DFT results

rev-vdW-DF2 on r2SCAN+rVV10 geometries run on one Al atom on free-standing monolayer 1H-MoS2 with one S vacancy in the upper face (remark: not checked against measurements; assumes that the spin changes freely) finished: barrier to pass through the sheet from where it lands (from above) = 4.17 eV, barrier to pass through the sheet from where it lands (from below) = 3.83 eV